Simulation summary

[r²SCAN] Ca2ZnRhO6 (C2/m): E(VB) − E(VB−1) in the spin channel of the valence-band maximum = 0.19 eV
[r²SCAN+U] MgCoMnO4 (P2/m): E(VB) − E(VB−1) in the spin channel of the valence-band maximum = 0.00 eV
[r²SCAN] CmP5 (P21/m): E(VB) − E(VB−1) in the spin channel of the valence-band maximum = 0.14 eV
[r²SCAN+U+rVV10] CsBe2MnCl8 (P-1): E(VB) − E(VB−1) in the spin channel of the valence-band maximum = 0.16 eV, energy spacing ΔE between the α- and β-spin valence-band tops = 0.20 eV
[r²SCAN+U+rVV10] Tl2NiCl5 (P4/mmm, No. 123): E(VB) − E(VB−1) in the spin channel of the valence-band maximum = 0.00 eV
[r²SCAN+rVV10] C6H3FeN2O5 (C2/c, No. 15): E(VB) − E(VB−1) in the spin channel of the valence-band maximum = 0.00 eV
[r²SCAN+U] Ba2YWO6 (C2/m, No. 12): E(VB) − E(VB−1) in the spin channel of the valence-band maximum = 2.29 eV
[r²SCAN] SrIrO4 (Cmc21): E(VB) − E(VB−1) in the spin channel of the valence-band maximum = 0.00 eV